| compound | space group | method | remark | electron effective mass [mₑ] |
|---|---|---|---|---|
| AlGa4AsSb4 | Cm | r2SCAN+D3(BJ)-ATM+SOC | - | 0.03 |
| TiAg2MgSe4 | I-4 | r²SCAN | doubtful | 1.09 |
| ZnHg3Ge2Te8 | C2 | MS0 | doubtful: the gap is so narrow that the bands may be inverted | 0.05 |
| Hg3BeS4 | I-42m | r2SCAN+D3(BJ) | - | 0.11 |